Calculated properties

1. CsCN5 (P2_1/c, No. 14): r2SCAN Cs a-axis RMS displacement at 298 K 0.155 Å, RMS atomic displacement (Cs, b axis, 298 K) 0.173 Å, Cs c-axis RMS displacement at 298 K 0.158 Å, C a-axis RMS displacement at 298 K 0.129 Å, RMS atomic displacement (C, b axis, 298 K) 0.133 Å, C c-axis RMS displacement at 298 K 0.139 Å
2. BaP2O6 (P21/c): r2SCAN nearest-neighbour P–O distance 1.48 Å, nearest-neighbour Ba–O distance 2.70 Å
3. CaAlH5 (P21/c), holes: HSE06 + spin-orbit coupling S at carrier concentration 1e+18 cm⁻³ and T = 600 K 576 uV/K, S at carrier concentration 1e+19 cm⁻³ and T = 600 K 380 uV/K, S at carrier concentration 1e+20 cm⁻³ and T = 600 K 199 uV/K, S at carrier concentration 1e+21 cm⁻³ and T = 600 K 87 uV/K
4. InSnO2F (P4mm, No. 99): r2SCAN and r2SCAN+rVV10 largest electro-optic tensor element r_ij 5.36 pm/V, maximum electro-optic figure of merit n³r 47.1 pm/V, maximum n³r/ε with ε along the applied field 6.19 pm/V
5. HfIr3B4 (P63/m), holes: r2SCAN + spin-orbit coupling (remark: The undoped crystal's own electrons and holes change the coefficient by 10 μV/K or more up to 10²¹ per cm³ at 300 K, up to 10²¹ at 600 K and up to 10²¹ at 900 K, and the second set's often at heavier doping and lower temperature too. Those values, of which some even have their sign reversed, hang on the overlap, and on giving electrons and holes the same relaxation time. r2SCAN can close a real gap. HSE06 gives these bands no gap) S at carrier concentration 1e+18 cm⁻³ and T = 300 K 0 uV/K, S at carrier concentration 1e+19 cm⁻³ and T = 300 K 0 uV/K, S at carrier concentration 1e+20 cm⁻³ and T = 300 K 0 uV/K, S at carrier concentration 1e+21 cm⁻³ and T = 300 K -7 uV/K
6. SrZn2O3 (Immm, No. 71), p-type conduction: r2SCAN + spin-orbit coupling maximum S²σ/τ at 300 K 21 ×10¹⁰ W/(m K² s), maximum S²σ/τ at 600 K 42 ×10¹⁰ W/(m K² s), maximum S²σ/τ at 900 K 62 ×10¹⁰ W/(m K² s)
7. Ca3Y2Si3O12 (Ia-3d): r2SCAN (remark: without LO-TO splitting) maximum zone-center phonon frequency (no LO-TO splitting) 977 cm⁻¹
8. BaAuGa (P213), electrons: r2SCAN + spin-orbit coupling (remark: The undoped crystal's own electrons and holes change the coefficient by 10 μV/K or more up to 10²¹ per cm³ at 300 K, up to 10²¹ at 600 K and up to 10²¹ at 900 K, and the second set's often at heavier doping and lower temperature too. Those values, of which some even have their sign reversed, hang on the overlap, and on giving electrons and holes the same relaxation time. r2SCAN can close a real gap. HSE06 gives these bands no gap) S at carrier concentration 1e+18 cm⁻³ and T = 300 K 13 uV/K, S at carrier concentration 1e+19 cm⁻³ and T = 300 K 13 uV/K, S at carrier concentration 1e+20 cm⁻³ and T = 300 K 12 uV/K, S at carrier concentration 1e+21 cm⁻³ and T = 300 K 1 uV/K
9. BiTiSbO6 (P312, No. 149): r2SCAN mean LO phonon frequency ω_LO 52 meV
10. YHf2F11 (Ibam, No. 72), 300 K: r2SCAN upper cut-off frequency enclosing 50% of the integrated spectral thermal conductivity κ(ω) 56 cm⁻¹, upper cut-off frequency enclosing 90% of the integrated spectral thermal conductivity κ(ω) 240 cm⁻¹
11. Sr3CoON2 (P4/mmm, No. 123), 300 K: r2SCAN median phonon MFP for thermal transport 23 nm, median phonon group velocity (heat-carrying modes) 2.7 km s⁻¹, median relaxation time of heat-carrying phonons 8.2 ps
12. zirconium(IV) sulfide (P6_3mc, No. 186): r2SCAN+rVV10 atomic volume 23.1 A^3/atom
13. vanadium(V) oxide (Pnma, No. 62): r2SCAN+rVV10 vibrational free energy at 50 K 79 meV per atom, vibrational free energy at 100 K 78 meV per atom, vibrational free energy at 200 K 69 meV per atom, vibrational free energy at 298 K 54 meV per atom, vibrational free energy at 600 K -27 meV per atom, vibrational free energy at 1000 K -187 meV per atom
14. ZnBr2 (I41/acd), at 300 K: r2SCAN+rVV10 a-axis κ_ph within one 100 nm crystallite 0.41 W/m-K, b-axis lattice thermal conductivity of a single 100 nm grain 0.41 W/m-K, c-axis lattice thermal conductivity of a single 100 nm grain 0.53 W/m-K
15. CoGe(BO3)2 (R-3, No. 148), 300 K: r2SCAN+U cutoff frequency for 50% of the phonon heat transport in 100 nm grains 139 cm⁻¹, cutoff frequency for 90% of the phonon heat transport in 100 nm grains 298 cm⁻¹
16. chalcopyrite Ga0.5Al0.5As, 300 K: r2SCAN median phonon MFP for thermal transport 400 nm, median phonon group velocity (heat-carrying modes) 2.8 km s⁻¹, median relaxation time of heat-carrying phonons 140 ps